Simulation summary

Within HSE, Sc at the Al position in corundum (alumina) (net magnetization 1 μB (q = +1), 0 μB (q = 0)) (remark: such values missed their lab check) is found to have an effective phonon energy (charge +1, along the +1/0 configuration coordinate) of 46 meV, a relaxation energy (charge 0, from the geometry of charge +1) of 1.69 eV, a Huang Rhys factor (charge 0, from the geometry of charge +1) of 25, an effective phonon energy (charge 0, along the +1/0 configuration coordinate) of 59 meV and an emission width at 0 K (electron capture at charge +1) of 0.82 eV.

An O atom (bonded to 3 Ga at 1.84 to 1.98 Å) in amorphous In-Ga oxide (In:Ga = 1:5) (defect-free, quenched sample 7) was studied in LAK on r2SCAN geometries (remark: such values missed their lab check; a learned potential made the glass), where its quadrupole coupling C_Q of ¹⁷O equals 4.74 MHz.